Calculated properties

## aqueous oxidation of the Si-Si bond of Si(OH)-Si under the dimer of a nine-atom cage cut from Si(100) and capped with H (a cluster model of silicon) by peracetic acid, explicit solvation by 3 extra waters, 1 molar etchant, oxidation in more than one elementary step
ωB97M-V/SMD//B3LYP-D4 results
remark: this method missed its lab check
gas-phase electronic part of the Gibbs energy barrier at 25 °C: 62.1 kJ/mol
continuum solvation part of the Gibbs energy barrier at 25 °C: -42.0 kJ/mol
zero-point part of the Gibbs energy barrier at 25 °C: -2.4 kJ/mol
thermal enthalpy part of the Gibbs energy barrier at 25 °C: -2.5 kJ/mol
entropic (-TΔS) part of the Gibbs energy barrier at 25 °C: 63.2 kJ/mol

## rutile PtO₂ (P4₂/mnm), r²SCAN geometry
r2SCAN + Boltzmann transport with a constant mean free path results
remark: this method missed its lab check; it has a gap, or nearly one, in some functional, so may be no metal; the lattice has imaginary phonons at 295 K in one or more functionals
apparent carrier density from the size of the mean Hall coefficient at 295 K: 0.713 ×10²² cm⁻³
Hall mobility at 295 K per nm of mean free path: 2.44 cm²/(V s)

## clean molybdenum (110) surface, reaction Hf(MeCp)2Me(OMe) → Hf(MeCp)2(OMe)* + Me* (Hf(MeCp)2Me(OMe) = methoxo(methyl)bis(methylcyclopentadienyl)hafnium), slab cell with a surface area of 1.12 nm²
RPBE//r2SCAN+rVV10 results
remark: r2SCAN+rVV10 missed its lab check on barriers; crowded by its periodic images; the adsorbed molecule has a nearly broken bond
activation barrier (from the adsorbed state): 0.74 eV

## Sr-Ti co-doped h-BN-like GaN (12.5% Sr, 12.5% Ti of cation sites), constrained to be planar, fully relaxed Ga₃₆Sr₆Ti₆N₄₈ supercell, one special quasi-random structure
PBEsol results
remark: not checked against measurements
lattice constant a: 3.446 Å
lattice constant c: 4.717 Å

## clean (100)-oriented TiN surface, Cl atom (in Cl2Hf; bonded to Hf, and to Ti of the surface; one of 2 alike) of the adsorbed product of the step HfCl3* → HfCl2* + Cl* (earlier: HfCl4 dissociates at its bond to Cl), adsorption density 0.86 nm⁻²
RPBE ΔSCF on r2SCAN+rVV10 geometries results
remark: its lab check passed, but had no case like this; the product may have lower forms
core-level Cl 2p3/2 binding energy (from the Fermi level, calibrated to one measured line): 199.59 eV

## amorphous InGaO_x (In/Ga = 1/1), In atom (neighbours O at 2.05, 2.14, 2.39 and 2.49 Å; nearest metal Ga at 3.24 Å; 2.65 Å from the defect) with the most spin in its sphere at an O vacancy holding one H (charge 0; as H on metal; the missing O was bonded to 2 In and 1 Ga; nearest metals Ga at 1.8 Å, In at 2.3 Å, In at 2.6 Å, In at 3.7 Å and In at 3.7 Å)
LAK on r2SCAN geometries results
remark: a learned potential made the glass; it may ionize in a larger cell; this form is never the stable one in HSE06
net s spin on the atom (in its PAW sphere): 0.243 electrons
net p spin on the atom (in its PAW sphere): 0.065 electrons
net d spin on the atom (in its PAW sphere): -0.006 electrons

## F on O's site in amorphous InGaZnO4 of low density (5.24 g/cm³), at an O site originally bonded to Ga at 1.81 Å, Ga at 1.85 Å, Zn at 2.01 Å
r2SCAN results
remark: a learned potential made the glass; not checked against measurements; one site in one model; may include the glass's own relaxation; the ion has left its site, so it's more like an interstitial near a neutral vacancy
transition level below conduction band (+1/-1): -0.80 eV

## ZnEt2 adsorbed on bare monoclinic HfO2(001), intact molecule, surface coverage 0.95 nm^-2
RPBE-D3//r2SCAN+rVV10 results
remark: not checked against measurements; the surface is metastable, as it has a lower form
adsorption energy (negative if bound): -0.93 eV

## the reaction RhO(Me-amd)* → RhO* + Me-amd* on Rh(111), Me-amd: N,N'-dimethylacetamidinate
RPBE//rev-vdW-DF2 results
remark: this method puts whole depositions too far uphill
reaction energy (each species adsorbed separately): 0.06 eV

## gas-phase dissociative ionization e⁻ + SiF(NHMe) → Si(NHMe)⁺ + F + 2 e⁻
r2SCAN-D4//ωB97X-D3(BJ) results
remark: not checked against measurements
thermochemical threshold energy at 0 K: 13.02 eV

## (2×1) phase of H-covered Si(001), reaction H* + H* → H2(g) (recombinative desorption) at the two atoms of one dimer (Ge-H and Ge-H), lateral cell area of 2.36 nm²
ωB97M-V//r2SCAN+rVV10 results
remark: r2SCAN+rVV10 missed its lab check on barriers
activation barrier: 2.60 eV
reverse barrier (from the adsorbed products): 1.02 eV

## gas-phase reaction TiMe(OMe)3 → TiMe(OMe)2 + OMe
PBE0-D3(BJ) results
remark: not checked against measurements
bond dissociation enthalpy at 298 K: 402.6 kJ/mol
reaction entropy at 298 K and 1 bar: 192 J/(mol K)

## one Cu atom on free-standing pristine monolayer 1T-HfSe2
HSE06+rVV10 on r2SCAN+rVV10 geometries results
remark: not checked against measurements; may not be converged
barrier to pass through the sheet from where it lands: 2.19 eV

## Ir_Si defect in the terminating Si plane of the C54 TiSi₂(111) surface, lattice constants ordered a < b < c
BEEF-vdW on rescaled rev-vdW-DF2 geometries results
remark: the same calculation in rev-vdW-DF2 missed its lab check on pure metals; the clean surface is partly reconstructed
substitution energy (Ir taken from solid Ir, Si returned to solid Si): 0.60 eV
segregation energy (from the like site 4.4 Å deep, negative if this site is favored): 0.02 eV

## aqueous-phase reaction between HF and Si(OH)(OSiH₃)₂(NHSiH₃) forming SiH₃(NH₂) and SiF(OH)(OSiH₃)₂, 1 M in pure H2O, no dissociation, no explicit solvent waters
r2SCAN-D4/SMD//B3LYP-D4 results
remark: checked against only a few measurements; the continuum hydrates HF too weakly
Gibbs energy of reaction at 25 °C: -71.9 kJ/mol

## gas-phase dissociative electron attachment e⁻ + AlCl2(NHMe) → AlCl2 + NHMe⁻
B2GP-PLYP-D3(BJ)//ωB97X-D3(BJ) results
remark: not checked against measurements
thermochemical threshold energy at 0 K: 3.89 eV